{"compound": "CaCuAs", "space_group": "No. 194", "method": "HSE06", "calculated smallest direct gap [eV]": 1.28}
{"compound": "KCuSn4Te5", "space_group": "No. 82", "method": "r2SCAN", "net magnetic moment μ [Bohr magnetons per atom]": 0.00}
{"compound": "NbSe2Cl2", "space_group": "No. 12", "method": "r²SCAN+rVV10", "density [g/cm3]": 4.57, "formation energy with respect to competing phases [meV atom⁻¹]": -8, "cohesion energy [eV atom⁻¹]": 4.12}
{"compound": "cadmium orthoborate", "space_group": "No. 12", "method": "r2SCAN", "electron density-of-states effective mass [m_0]": 0.41, "minimum directional electron effective mass [m_0]": 0.39, "largest principal value of the conduction-band effective mass tensor [m_0]": 0.46, "vertical energy gap from the conduction band edge to the next band up [eV]": 3.56, "DOS effective mass md* for holes [m_0]": 2.71, "lowest hole effective mass in any crystal direction [m_0]": 1.06}